[LAK on r2SCAN geometries] In-Ga-Zn oxide (amorphous, 3:1:1 metal atomic ratio), In atom (neighbours O at 2.14, 2.16, 2.19, 2.22, 2.26 and 2.27 Å; nearest metal In at 3.04 Å; 3.77 Å from the defect) at an O vacancy holding one H (charge 0; as H on metal; the missing O was bonded to 3 In; nearest metals In at 2.0 Å, In at 2.1 Å, In at 2.1 Å, Ga at 3.5 Å and In at 3.8 Å) (remark: a learned potential made the glass; it may ionize in a larger cell; this form is never the stable one in HSE06): local s spin magnetization inside the PAW sphere = 0.003 electrons, on-site p spin magnetisation within the PAW radius = 0.001 electrons, d-orbital spin population in the atom's PAW sphere = 0.001 electrons
[DFT (PBEsol)] wurtzite GaN doped with Ca on 6.25% of cation sites and charge-compensated by vacancies on 2.08% of the N sites, stress-free, one quasi-random Ga45Ca3N47 cell (remark: not checked against measurements): squared thickness-mode coupling factor k_t² = 3.1 %
[r2SCAN with HSE06 band edges + a hydrogenic model with r2SCAN's band mass] cubic SrTiO3 [Pm-3m], Si_{O} (remark: the perfect host is probably unstable at 0 K; a charge may not be stable; the host's gap is unsure): (2+/+) double donor level above the valence band = 3.33 eV, (2+/+) double donor level below the conduction band = 0.00 eV
[B2GP-PLYP-D3(BJ)//ωB97X-D3(BJ)] the gas-phase dissociative electron attachment e⁻ + AlF2Cl → AlFCl⁻ + F (remark: not checked against measurements): thermochemical threshold at 0 K = 4.48 eV
[r2SCAN+rVV10 on rescaled r2SCAN geometries] NiAl [Pm-3m], O diffusing interstitially (remark: not checked against measurements): 3D migration energy barrier E_m without zero-point correction = 0.05 eV, 3D diffusion barrier with r2SCAN zero-point correction = 0.03 eV
[hybrid DFT (HSE06)] wurtzite AlN doped with Ca on 12.5% of cation sites and charge-compensated by vacancies on 4.17% of the N sites, stress-free, one quasi-random Al42Ca6N46 cell, single domain (remark: not checked against measurements): elastic stiffness C11 = 295 GPa, elastic stiffness C12 = 119 GPa, elastic stiffness C13 = 103 GPa, elastic stiffness C33 = 279 GPa, elastic stiffness C44 = 98 GPa
[r2SCAN+rVV10//rev-vdW-DF2] adsorbed MoO2I2 on Mo(110) (remark: the same calculation in rev-vdW-DF2 missed its lab check on binding energies): harmonic Gibbs free energy of adsorption at 10 Pa and 200 °C = -5.52 eV, harmonic Gibbs free energy of adsorption at 10 Pa and 300 °C = -5.22 eV, harmonic Gibbs free energy of adsorption at 10 Pa and 400 °C = -4.92 eV
[RPBE//rev-vdW-DF2] Ir(CH2CHCH2)(CO)* → Ir(CO)* + CH2CHCH2* on Si-terminated IrSi(011) (lattice parameters b < a < c) (remark: this method puts whole depositions too far uphill): reaction energy with each species adsorbed separately = -0.05 eV